Calculated properties

With r2SCAN + spin-orbit coupling, we obtain for Cu2ZnGeTe2S2 (C2) (remark: The undoped crystal's own electrons and holes change the coefficient by 10 μV/K or more up to 10¹⁹ per cm³ at 600 K and up to 10²⁰ at 900 K, and the second set's often at heavier doping and lower temperature too. Those values, of which some even have their sign reversed, hang on the gap, and on giving electrons and holes the same relaxation time. r2SCAN usually makes a gap too narrow. HSE06 gives these bands a gap of 0.93 eV) a undoped Seebeck coefficient (best conducting, 300 K) of -378 μV/K, a undoped Seebeck coefficient (best conducting, 600 K) of -219 μV/K, a undoped Seebeck coefficient (best conducting, 900 K) of -140 μV/K, a undoped Seebeck coefficient (second, 300 K) of -422 μV/K, a undoped Seebeck coefficient (second, 600 K) of -180 μV/K and a undoped Seebeck coefficient (second, 900 K) of -113 μV/K.